{"formula": "aqueous-phase scission of the silicon–germanium bond in Si(GeH3)2F-GeH3 (a molecular model for SiGe) by HF", "case": "microsolvated by 3 extra waters, 1 mol/L etchant, associative route", "xc": "ωB97M-V/SMD//B3LYP-D4", "remark": "this method missed its lab check; the change with temperature is unreliable; ωB97M-V's barriers for Ge and SiGe are far above those from measured etch rates", "ΔG‡ at 80 °C (maximum rise in G from the reactants or any prior minimum) [kJ/mol]": 86.2, "common logarithm of the transition-state theory (TST) rate per bond per second in 1 molar etchant at 80 °C": 0.1}
{"formula": "aqueous cleavage of the Ti-N bond of Ti(OOH)(OH)2-NHTi(OH)3 (a cluster model of titanium nitride in peroxide) by acid hydrolysis with H3O⁺", "case": "with 3 extra water molecules treated explicitly, 1 mol L⁻¹ etchant, via hydrolysis", "xc": "ωB97M-V/SMD//B3LYP-D4", "remark": "this method missed its lab check; the change with temperature is unreliable; the metal has fewer neighbors than in many solids, so may react far more easily than its film; the metal may hold too few waters; ωB97M-V's barriers on metals are below measured ones; forms with a further bridge, which can be much lower, were left out", "ΔG‡ at 80 °C (maximum rise in G from the reactants or any prior minimum) [kJ/mol]": 38.8, "common logarithm of the transition-state theory (TST) rate per bond per second in 1 molar etchant at 80 °C": 7.1, "ΔG‡ at 160 °C (maximum rise in G from the reactants or any prior minimum) [kJ/mol]": 51.3, "common logarithm of the transition-state theory (TST) rate per bond per second in 1 molar etchant at 160 °C": 6.8}
{"formula": "peracetic acid (PAA) oxidation of the Si–Si bond of the Si model cluster SiH2(OH)–SiH(SiH3)2 in aqueous solution", "case": "reactants plus 3 explicit H2O, etchant conc. 1 M, multistep oxidative route", "xc": "ωB97M-V/SMD//B3LYP-D4", "remark": "this method missed its lab check; the change with temperature is unreliable", "ΔG‡ at 80 °C (maximum rise in G from the reactants or any prior minimum) [kJ/mol]": 90.6, "common logarithm of the transition-state theory (TST) rate per bond per second in 1 molar etchant at 80 °C": -0.5}
{"formula": "aqueous cleavage of the Sn-O bond of Sn(OH)3-OIn(OH)2(H2O) (a cluster model of an oxide of In, Ga, Zn or Sn, such as IGZO or ITO) by water", "case": "microsolvated by 3 additional waters, hydrolysis in pure water", "xc": "ωB97M-V/SMD//B3LYP-D4", "remark": "this method missed its lab check; the change with temperature is unreliable; the metal has fewer neighbors than in many solids, so may react far more easily than its film; the metal may hold too few waters; ωB97M-V's barriers on metals are below measured ones; forms with a further bridge, which can be much lower, were left out", "ΔG‡ at 80 °C (maximum rise in G from the reactants or any prior minimum) [kJ/mol]": 52.3, "log10 k (Eyring, per bond, k in s⁻¹, 80 °C, pure water)": 5.1, "ΔG‡ at 160 °C (maximum rise in G from the reactants or any prior minimum) [kJ/mol]": 53.9, "log10 k (Eyring, per bond, k in s⁻¹, 160 °C, pure water)": 6.5}
{"formula": "aqueous cleavage of the Si-O bond of Si(OSi(OH)3)(OH)2-OSi(OH)3 (a cluster model of SiO2) by acid hydrolysis with H3O⁺", "case": "microsolvated by 3 extra waters, 1 mol/L etchant, associative route", "xc": "ωB97M-V/SMD//B3LYP-D4", "remark": "this method missed its lab check; the change with temperature is unreliable; probably too high, as the hydronium must stay beside the bond", "ΔG‡ at 80 °C (maximum rise in G from the reactants or any prior minimum) [kJ/mol]": 94.8, "common logarithm of the transition-state theory (TST) rate per bond per second in 1 molar etchant at 80 °C": -1.2, "ΔG‡ at 160 °C (maximum rise in G from the reactants or any prior minimum) [kJ/mol]": 112.0, "common logarithm of the transition-state theory (TST) rate per bond per second in 1 molar etchant at 160 °C": -0.6}
{"formula": "the aqueous cleavage of the Si-N bond of Si(OH)3-N(SiH3)2 (a cluster model of silicon nitride) by water (helped by H3PO4)", "case": "3 further explicit waters, etchant at 1 mol/L, associative path", "xc": "ωB97M-V/SMD//B3LYP-D4", "remark": "this method missed its lab check; the change with temperature is unreliable; ωB97M-V's Si-N barriers are far below those from measured etch rates", "ΔG‡ at 80 °C (maximum rise in G from the reactants or any prior minimum) [kJ/mol]": 88.8, "common logarithm of the transition-state theory (TST) rate per bond per second in 1 molar etchant at 80 °C": -0.3, "ΔG‡ at 160 °C (maximum rise in G from the reactants or any prior minimum) [kJ/mol]": 106.5, "common logarithm of the transition-state theory (TST) rate per bond per second in 1 molar etchant at 160 °C": 0.1}
{"formula": "acid hydrolysis of the In–P bond in the InP cluster model In(OH)2(H2O)-PH2 by aqueous H3O⁺", "case": "with 3 extra water molecules treated explicitly, 1 mol L⁻¹ etchant, via hydrolysis", "xc": "ωB97M-V/SMD//B3LYP-D4", "remark": "this method missed its lab check; the change with temperature is unreliable; the metal has fewer neighbors than in many solids, so may react far more easily than its film; the metal may hold too few waters; ωB97M-V's barriers on metals are below measured ones", "ΔG‡ at 80 °C (maximum rise in G from the reactants or any prior minimum) [kJ/mol]": 102.3, "common logarithm of the transition-state theory (TST) rate per bond per second in 1 molar etchant at 80 °C": -2.3, "ΔG‡ at 160 °C (maximum rise in G from the reactants or any prior minimum) [kJ/mol]": 103.1, "common logarithm of the transition-state theory (TST) rate per bond per second in 1 molar etchant at 160 °C": 0.5}
{"formula": "aqueous-phase attack of the NH2O⁻ ion that cleaves the Si–N bond of Si(NH2)3-NH2 (a cluster representing silicon nitride)", "case": "microsolvated by 3 extra waters, 1 mol/L etchant, associative route", "xc": "ωB97M-V/SMD//B3LYP-D4", "remark": "this method missed its lab check; the change with temperature is unreliable; ωB97M-V's Si-N barriers are far below those from measured etch rates", "ΔG‡ at 80 °C (maximum rise in G from the reactants or any prior minimum) [kJ/mol]": 61.9, "common logarithm of the transition-state theory (TST) rate per bond per second in 1 molar etchant at 80 °C": 3.7}
{"formula": "Si-O bond breaking by OH⁻ in the water-solvated Si(CH3)(OH)2-OSi(OH)3 cluster model of a low-permittivity organosilicate", "case": "microsolvated by 3 extra waters, 1 mol/L etchant, associative route", "xc": "ωB97M-V/SMD//B3LYP-D4", "remark": "this method missed its lab check; the change with temperature is unreliable", "ΔG‡ at 80 °C (maximum rise in G from the reactants or any prior minimum) [kJ/mol]": 59.8, "common logarithm of the transition-state theory (TST) rate per bond per second in 1 molar etchant at 80 °C": 4.0}
{"formula": "Al–O bond cleavage in the aluminum silicate cluster model Al(OH)2(H2O)–OSi(OH)3 by aqueous H2O2 with the reagent's O–O bond left intact", "case": "3 additional explicit H₂O, etchant at 1 mol L⁻¹, path starting with binding of the new group at the metal center", "xc": "ωB97M-V/SMD//B3LYP-D4", "remark": "this method missed its lab check; the change with temperature is unreliable; the metal has fewer neighbors than in many solids, so may react far more easily than its film; the metal may hold too few waters; ωB97M-V's barriers on metals are below measured ones; forms with a further bridge, which can be much lower, were left out", "ΔG‡ at 80 °C (maximum rise in G from the reactants or any prior minimum) [kJ/mol]": 62.9, "common logarithm of the transition-state theory (TST) rate per bond per second in 1 molar etchant at 80 °C": 3.6}
{"formula": "aqueous-phase scission of the aluminum–oxygen bond in Al(OH)F(H2O)-OAl(OH)2(H2O) (a molecular model for Al2O3) by the OH⁻ ion", "case": "with 3 extra water molecules treated explicitly, 1 mol L⁻¹ etchant, via hydrolysis", "xc": "ωB97M-V/SMD//B3LYP-D4", "remark": "this method missed its lab check; the change with temperature is unreliable; the metal has fewer neighbors than in many solids, so may react far more easily than its film; the metal may hold too few waters; ωB97M-V's barriers on metals are below measured ones; forms with a further bridge, which can be much lower, were left out", "ΔG‡ at 80 °C (maximum rise in G from the reactants or any prior minimum) [kJ/mol]": 31.8, "common logarithm of the transition-state theory (TST) rate per bond per second in 1 molar etchant at 80 °C": 8.2}
{"formula": "SiON wet-etch step in which F⁻ cleaves the Si-N bond of the model cluster Si(OSiH3)2(NH2)-NHSiH3 in water", "case": "microsolvated by 3 extra waters, 1 mol/L etchant, associative route", "xc": "ωB97M-V/SMD//B3LYP-D4", "remark": "this method missed its lab check; the change with temperature is unreliable; ωB97M-V's Si-N barriers are far below those from measured etch rates", "ΔG‡ at 80 °C (maximum rise in G from the reactants or any prior minimum) [kJ/mol]": 95.6, "common logarithm of the transition-state theory (TST) rate per bond per second in 1 molar etchant at 80 °C": -1.3}
{"formula": "aqueous-phase scission of the silicon–germanium bond in SiH2(OH)-GeH3 (a molecular model for SiGe) by HF", "case": "microsolvated by 3 extra waters, 1 mol/L etchant, associative route", "xc": "ωB97M-V/SMD//B3LYP-D4", "remark": "this method missed its lab check; the change with temperature is unreliable; ωB97M-V's barriers for Ge and SiGe are far above those from measured etch rates", "ΔG‡ at 80 °C (maximum rise in G from the reactants or any prior minimum) [kJ/mol]": 68.6, "common logarithm of the transition-state theory (TST) rate per bond per second in 1 molar etchant at 80 °C": 2.7}
{"formula": "bond-cleaving attack of F⁻ in water on the Nb–N bond of NbO(OH)2-NHNbO(OH)2 (a model cluster for an oxidized Nb nitride surface)", "case": "3 additional explicit H₂O, etchant at 1 mol L⁻¹, path starting with binding of the new group at the metal center", "xc": "ωB97M-V/SMD//B3LYP-D4", "remark": "this method missed its lab check; the change with temperature is unreliable; the vibrations don't confirm a saddle; the metal has fewer neighbors than in many solids, so may react far more easily than its film; the metal may hold too few waters; ωB97M-V's barriers on metals are below measured ones; forms with a further bridge, which can be much lower, were left out", "ΔG‡ at 80 °C (maximum rise in G from the reactants or any prior minimum) [kJ/mol]": 54.3, "common logarithm of the transition-state theory (TST) rate per bond per second in 1 molar etchant at 80 °C": 4.8}
{"formula": "Si-H bond cleavage in SiH(SiH3)2-H (Si cluster model) by aqueous F⁻", "case": "microsolvated by 4 extra waters, 1 mol/L etchant, associative route", "xc": "ωB97M-V/SMD//B3LYP-D4", "remark": "this method missed its lab check; the change with temperature is unreliable", "ΔG‡ at 80 °C (maximum rise in G from the reactants or any prior minimum) [kJ/mol]": 121.8, "common logarithm of the transition-state theory (TST) rate per bond per second in 1 molar etchant at 80 °C": -5.2}
{"formula": "Ge(GeH3)2(OH)-SiH3 + CH3C(O)OOH reaction in water (Ge-Si bond oxidation, cluster model of SiGe)", "case": "reactants plus 3 explicit H2O, etchant conc. 1 M, multistep oxidative route", "xc": "ωB97M-V/SMD//B3LYP-D4", "remark": "this method missed its lab check; the change with temperature is unreliable; the vibrations don't confirm a saddle; ωB97M-V's barriers for Ge and SiGe are far above those from measured etch rates", "ΔG‡ at 80 °C (maximum rise in G from the reactants or any prior minimum) [kJ/mol]": 84.0, "common logarithm of the transition-state theory (TST) rate per bond per second in 1 molar etchant at 80 °C": 0.4}
{"formula": "aqueous cleavage of the Si-O bond of C6H18O3Si3 (SMILES C[Si]1(C)O[Si](C)(C)[O:2][Si:1](C)(C)O1, between its mapped atoms) by acid hydrolysis with H3O⁺", "case": "microsolvated by 3 extra waters, 1 mol/L etchant, associative route", "xc": "ωB97M-V/SMD//B3LYP-D4", "remark": "this method missed its lab check; the change with temperature is unreliable; probably too high, as the hydronium must stay beside the bond", "ΔG‡ at 80 °C (maximum rise in G from the reactants or any prior minimum) [kJ/mol]": 101.1, "common logarithm of the transition-state theory (TST) rate per bond per second in 1 molar etchant at 80 °C": -2.1, "ΔG‡ at 160 °C (maximum rise in G from the reactants or any prior minimum) [kJ/mol]": 116.1, "common logarithm of the transition-state theory (TST) rate per bond per second in 1 molar etchant at 160 °C": -1.0}
{"formula": "Si–N bond-breaking reaction between H3PO4 and Si(NH2)2(OH)-NH2 (silicon nitride in the cluster approximation) under aqueous conditions", "case": "microsolvated by 3 extra waters, 1 mol/L etchant, associative route", "xc": "ωB97M-V/SMD//B3LYP-D4", "remark": "this method missed its lab check; the change with temperature is unreliable; ωB97M-V's Si-N barriers are far below those from measured etch rates", "ΔG‡ at 80 °C (maximum rise in G from the reactants or any prior minimum) [kJ/mol]": 41.5, "common logarithm of the transition-state theory (TST) rate per bond per second in 1 molar etchant at 80 °C": 6.7, "ΔG‡ at 160 °C (maximum rise in G from the reactants or any prior minimum) [kJ/mol]": 40.4, "common logarithm of the transition-state theory (TST) rate per bond per second in 1 molar etchant at 160 °C": 8.1}
{"formula": "acid hydrolysis of the Ga–As bond in the GaAs cluster model Ga(OH)2(H2O)-AsH2 by aqueous H3O⁺", "case": "no further explicit waters, etchant at 1 mol/L, hydrolysis", "xc": "ωB97M-V/SMD//B3LYP-D4", "remark": "this method missed its lab check; the change with temperature is unreliable; the metal has fewer neighbors than in many solids, so may react far more easily than its film; the metal may hold too few waters; with so few waters the separated reactants lie too high, so the etchant seems too reactive; ωB97M-V's barriers on metals are below measured ones", "ΔG‡ at 80 °C (maximum rise in G from the reactants or any prior minimum) [kJ/mol]": 78.9, "common logarithm of the transition-state theory (TST) rate per bond per second in 1 molar etchant at 80 °C": 1.2, "ΔG‡ at 160 °C (maximum rise in G from the reactants or any prior minimum) [kJ/mol]": 78.7, "common logarithm of the transition-state theory (TST) rate per bond per second in 1 molar etchant at 160 °C": 3.5}
{"formula": "Si–Si bond-breaking reaction between HF2⁻ and SiH(GeH3)(SiH3)-SiH3, a cluster model for SiGe, in water", "case": "microsolvated by 3 extra waters, 1 mol/L etchant, associative route", "xc": "ωB97M-V/SMD//B3LYP-D4", "remark": "this method missed its lab check; the change with temperature is unreliable", "ΔG‡ at 80 °C (maximum rise in G from the reactants or any prior minimum) [kJ/mol]": 130.8, "common logarithm of the transition-state theory (TST) rate per bond per second in 1 molar etchant at 80 °C": -6.5}
{"formula": "aqueous cleavage of the In-O bond of In(OH)2(H2O)-OGa(OH)2(H2O) (a cluster model of an oxide of In, Ga, Zn or Sn, such as IGZO or ITO) by F⁻", "case": "3 additional explicit H₂O, etchant at 1 mol L⁻¹, path starting with binding of the new group at the metal center", "xc": "ωB97M-V/SMD//B3LYP-D4", "remark": "this method missed its lab check; the change with temperature is unreliable; the metal has fewer neighbors than in many solids, so may react far more easily than its film; the metal may hold too few waters; ωB97M-V's barriers on metals are below measured ones; forms with a further bridge, which can be much lower, were left out", "ΔG‡ at 80 °C (maximum rise in G from the reactants or any prior minimum) [kJ/mol]": 30.7, "common logarithm of the transition-state theory (TST) rate per bond per second in 1 molar etchant at 80 °C": 8.3}
{"formula": "the aqueous cleavage of the Ge-Si bond of GeH(GeH3)2-SiH3 (a cluster model of SiGe) by OH⁻", "case": "3 further explicit waters, etchant at 1 mol/L, direct path with no adduct", "xc": "ωB97M-V/SMD//B3LYP-D4", "remark": "this method missed its lab check; the change with temperature is unreliable; ωB97M-V's barriers for Ge and SiGe are far above those from measured etch rates", "ΔG‡ at 80 °C (maximum rise in G from the reactants or any prior minimum) [kJ/mol]": 134.9, "common logarithm of the transition-state theory (TST) rate per bond per second in 1 molar etchant at 80 °C": -7.1}
{"formula": "the aqueous cleavage of the Si-O bond of Si(OSiH3)2(OH)-OH (a cluster model of SiO2) by F⁻", "case": "3 further explicit waters, etchant at 1 mol/L, associative path", "xc": "ωB97M-V/SMD//B3LYP-D4", "remark": "this method missed its lab check; the change with temperature is unreliable", "ΔG‡ at 80 °C (maximum rise in G from the reactants or any prior minimum) [kJ/mol]": 100.7, "common logarithm of the transition-state theory (TST) rate per bond per second in 1 molar etchant at 80 °C": -2.0}
{"formula": "aqueous cleavage of the Si-O bond of Si(CH3)2(CH2OC(O)(C(CH3)(=CH2)))-OCH3 by acid hydrolysis with H3O⁺", "case": "microsolvated by 3 extra waters, 1 mol/L etchant, associative route", "xc": "ωB97M-V/SMD//B3LYP-D4", "remark": "this method missed its lab check; the change with temperature is unreliable", "ΔG‡ at 80 °C (maximum rise in G from the reactants or any prior minimum) [kJ/mol]": 67.5, "common logarithm of the transition-state theory (TST) rate per bond per second in 1 molar etchant at 80 °C": 2.9, "ΔG‡ at 160 °C (maximum rise in G from the reactants or any prior minimum) [kJ/mol]": 84.6, "common logarithm of the transition-state theory (TST) rate per bond per second in 1 molar etchant at 160 °C": 2.8}